{"formula": "Rh9Y2Ca", "sg": "R-3m, No. 166", "xc": "DFT (r2SCAN)", "interband ε2 (3 eV)": 15, "interband ε2 (5 eV)": 6.0}
{"formula": "Tl2CdBr4", "sg": "Pbam", "xc": "hybrid DFT (HSE06)", "calculated least direct gap [eV]": 3.70, "calculated band gap with spin-orbit coupling [eV]": 3.23, "calculated least direct gap with spin-orbit coupling [eV]": 3.43}